Computed values

With DFT (r2SCAN), we obtain for Rb$_{2}$BaS$_{2}$ (P$\bar{3}$m1, no. 164) a net magnetic moment μ of 0.00 μ_B/atom.
With DFT (PBE), we obtain for HfRuGe (P$\bar{6}$2m, no. 189) a net magnetic moment μ of 0.00 μ_B/atom.
With DFT (PBE), we obtain for Rb$_{2}$AgMoF$_{6}$ (Fm$\bar{3}$m, no. 225) a net magnetic moment μ of 0.30 μ_B/atom.
Calculations on Li$_{5}$AsTe (R$\bar{3}$m, no. 166) with r²SCAN+rVV10 yield a net magnetic moment μ of 0.00 μ_B/atom.
With DFT (r2SCAN), we obtain for CsAu$_{3}$Te$_{2}$ (P6$_{3}$/mmc, no. 194) a net magnetic moment μ of 0.00 μ_B/atom.
Calculations on U$_{2}$OSe$_{2}$ (Pnma, no. 62) with r²SCAN+rVV10 (remark: the magnetic order is undecided) yield a net magnetic moment μ of 1.20 μ_B/atom.
With r²SCAN+rVV10, we obtain for Ba$_{2}$ZnBiN (P2$_{1}$/m, no. 11) a net magnetic moment μ of 0.00 μ_B/atom.
Calculations on K$_{2}$Ni$_{5}$P$_{5}$ (I4/m, no. 87) with r²SCAN+rVV10 yield a net magnetic moment μ of 0.00 μ_B/atom.